First-principles data

We ran DFT-PBEsol on orthorhombic RhGeO₄ (Cmmm) ([010] axis strained uniaxially by +2%) and found that its lowest zone-center optical phonon frequency (negative if imaginary) is 136.2 cm⁻¹.

When In4AlN4Sb (R3m) is calculated with DFT-PBEsol, the lowest zone-center optical phonon frequency (negative if imaginary) is 17.35 cm⁻¹.

When tetragonal BeAl₂SiN₄ (I4̄2m) is calculated with DFT-r2SCAN, the lowest zone-center optical phonon frequency (negative if imaginary) is 384.5 cm⁻¹, the relative permittivity ε_r (electronic contribution, averaged over directions) is 4.265, the direction-averaged n(0) is 2.065 and the birefringence (n_e − n_o) is 0.000.

When ZrNi6Al (P4/mmm) (+3% biaxial strain in the (110) plane) is calculated with EAM (force field), the lowest zone-center optical phonon frequency (negative if imaginary) is 96.33 cm⁻¹.

We ran DFT-PBEsol on Au5AgZn (P4/mmm) and found that its lowest zone-center optical phonon frequency (negative if imaginary) is 57.39 cm⁻¹, its basal-plane resistivity due to electron-phonon scattering at 300 K is 5.889 μΩ·cm, its phonon-limited resistivity along the c axis at 300 K is 7.287 μΩ·cm, its electron-phonon coupling constant λ is 0.302 and its electron mean free path at 300 K is 20.81 nm.

When orthorhombic KLi₂F₃ (potassium lithium fluoride) (Immm) ((010) biaxial strain, ε = -1.6%) is calculated with PET-MAD-S 1.6 (machine-learned potential), the lowest zone-center optical phonon frequency (negative if imaginary) is 135.4 cm⁻¹.

We ran DFT-r2SCAN on monoclinic CsKAg₂ZrS₄ (P2) ((010) biaxial strain, ε = -1.2%) and found that its lowest zone-center optical phonon frequency (negative if imaginary) is 25.12 cm⁻¹, its relative permittivity ε_r (electronic contribution, averaged over directions) is 4.368 and its direction-averaged n(0) is 2.090.

When cubic Sc-Pd-Sn compound ScPdSn (F4̄3m) is calculated with rev-vdW-DF2, the lowest zone-center optical phonon frequency (negative if imaginary) is 149.4 cm⁻¹.